DFT results

α-cristobalite SiO2(101) slab bearing 4.9 single silanols (≡Si-OH) per square nanometer of surface, band of the symmetric Si-O stretch of O bonded to two Si (mixed with the symmetric Si-C stretch of CH3 bonded to Si; rock of CH3 bonded to Si; one mode per cell) at the reacting site after the step O-H* + SiMe2(NMe2)2 → O-SiMe2(NMe2)* + HNMe2, 1.6 nm² cell
functional: r²SCAN+rVV10
remark: not checked against measurements; the product may have lower forms; less sure, as it couples to atoms that were held
IR intensity per cell from the dynamic dipole normal to the surface: 0.0 km/mol

Si(110) with adsorbed H covering the rest of the surface, band of the antisymmetric Si-H stretch of SiH3 bonded to Ge (one mode per cell) at the reacting site before the step SiH3* → SiH* + H2(g) (at two bonded surface atoms (Ge-SiH3 and Ge-H)), 1.3 nm² cell
functional: r²SCAN+rVV10
remark: not checked against measurements; this method's intensities are noisy on Si and Ge, and weak ones by twofold or more
IR intensity per cell from the dynamic dipole normal to the surface: 0.1 km/mol

β-Si3N4(0001) with 6.0 NH2 and 6.0 NH per nm², band of the wag of NH2 bonded to Mo and Si (mixed with the twist of NH2 bonded to Mo and Si; one mode per cell) at the reacting site after the step Mo(CO)6 → Mo(CO)5* + CO, 1.5 nm² cell
functional: PBEsol
remark: not checked against measurements; the product may have lower forms
IR intensity per cell from the dynamic dipole normal to the surface: 43 km/mol

germanium (100)-(2×1) surface with one OH group and one hydrogen atom per dimer and the groups lined up on one side of the row, band of the C-C stretch of CH3 bonded to C (mixed with the N-C stretch of CH3 bonded to N; the higher in wavenumber of 2 such; one mode per cell) at the reacting site after the step O-H* + Hf(NEtMe)4 → O-Hf(NEtMe)3* + HNEtMe, 1.3 nm² cell
functional: r²SCAN+rVV10
remark: not checked against measurements; this method's intensities are noisy on Si and Ge, and weak ones by twofold or more; the product may have lower forms
IR intensity per cell from the dynamic dipole normal to the surface: 1.8 km/mol